Simulation summary

## rhombohedral CIn4Cl6O (space group R3m)
HSE06+D3 results
density: 3.087 g/cm³
mean nearest-neighbour (NN) spacing: 2.177 Å
lattice parameter a: 13.31 Å
c-axis length: 7.364 Å
avg. 1NN shell distance (In site): 2.506 Å

## triclinic As4SO7 (space group P-1)
HSE06+D3(BJ) results
calculated smallest direct gap: 4.384 eV

## tetragonal CS2 (space group P42/mnm)
rVV10 results
remark: doubtful
electron effective mass m*: 1.04 m_e

## cubic Ag3Li (space group Pm-3m), at the lattice parameters of PtAg3
MACE-MPA-0 (machine-learned potential) results
G_Hill: 23.79 GPa
Hill Young's modulus EH: 63.51 GPa
elastic modulus C11: 79.51 GPa
elastic modulus C12: 56.22 GPa
elastic modulus C44: 38.24 GPa
Poisson's ratio νH in the Hill approximation: 0.335

## spinel Ga2ZnO4, (001)-plane biaxial strain: +1.5%
PET-OMAD-S (machine-learned potential) results
atomic volume: 10.5 Å^3/atom

## monoclinic LiAs3O8 (space group C2/m), (001)-plane biaxial strain: -1.5%
CHGNet 0.3.0 (machine-learned potential) results
atomic volume: 12.3 Å^3/atom

## corundum-type Ga2O3, [11-20], [1-100] shear strain component = +6.75%
r2SCAN meta-GGA results
median photon energy of the optical transitions: 10.61 eV
strain energy Es: 15.60 meV atom⁻¹
shear stress: 7.588 GPa

## CrMn3Ni2 (space group Amm2), +2.4% biaxial strain in the (001) plane, other dimensions held
DFT (PBEsol) results
589 nm reflectivity: 72.67 %
real part of the complex refractive index at 589 nm: 3.696
Im(ñ) at 589 nm: 5.660
real part of the complex refractive index at 193 nm: 1.085
Im(ñ) at 193 nm: 2.150

## C6H10ClNO2 (space group P-1)
rVV10 results
atomic volume: 9.0 Å^3/atom

## MgPd3 (space group Pmmn), at 3 GPa
DFT (PBEsol) results
average DOS within approximately ±0.2 eV of the Fermi level: 0.756 states/eV per atom

## orthorhombic PdK2Se2 (space group Cmc21)
DFT (PBEsol) results
bulk modulus B: 30 GPa

## tetragonal Bi2Zn2Ba (space group I4/mmm), uniaxially strained by +1.5% along [110]
r2SCAN meta-GGA results
remark: doubtful: the k-mesh, or the interpolation on it, may be too coarse
mean transverse strain ε_trans: -0.728 %